Computed values

formula, space group, case, method, result
MgNiIn, Pnma, "(010) surface, 8.6 Å film", r2SCAN, average DOS within approximately ±0.2 eV of the Fermi level 0.516 states/eV per atom
SrZnBiH, P3m1, "(11-20) surface, 6.7 Å film", optB88-vdW, conduction band minimum below the vacuum level 3.18 eV